Calculated properties

crystal & symmetry & theory & bulk modulus [GPa] \\
\hline
Sr4PdAu3 & Pmm2, orthorhombic & r²SCAN & 43 \\
Rb2SnO2 & P212121, orthorhombic & r²SCAN & 20 \\
Sr6Ag2Zn & Fmmm, orthorhombic & r²SCAN & 20 \\
Sc6Rh7Ga16 & Fm-3m & r²SCAN & 130 \\
ErCu3Fe4O12 & Im-3, cubic & r²SCAN+U & 213 \\
Y4Fe4In & C2/m, monoclinic & r²SCAN & 64 \\
half-Heusler CePdBi & - & r²SCAN+rVV10 & 81 \\
CaNi6As4 & P-6m2, hexagonal & r²SCAN & 147 \\
Sc4MoSi3 & I4/mcm, tetragonal & r²SCAN & 116 \\
PbBrCl & Pnma, orthorhombic & r²SCAN+rVV10 & 36 \\
PdCu6Ag & P4/mmm, tetragonal & r²SCAN & 155 \\
Ba2VO(PO4)2 & C2/c, monoclinic & r²SCAN+U & 58 \\